Computed values

According to DFT-r2SCAN, Pt9GaSn2 (No. 164) (remark: doubtful: it includes the strain energy of another functional's geometry) has a formation energy referenced to the Pm-3m phases of Pt3Ga and Pt3Sn of -3.277 meV atom⁻¹.